DFT results

Formula	Case	Theory	Remark	log10 of the forward rate constant (s⁻¹) from the ZPE-corrected barrier at 125 °C	log10 of the forward rate constant (s⁻¹) from the ZPE-corrected barrier at 400 °C	log10 of the ZPE-corrected reverse rate constant in s⁻¹ at 125 °C	log10 of the ZPE-corrected reverse rate constant in s⁻¹ at 400 °C
near-interfacial V_O center in the SiO2 (amorphous)/β-Ga2O3(-201) stack	2.9 Å into the β-Ga2O3 from interface 1, total charge +2, reaction: H in the O vacancy + H on a nearby anion → the vacancy + H2	HISS + transition-state theory with a kT/h prefactor	one path at one site in one model; not checked against measurements	6.2	9.2	7.4	9.9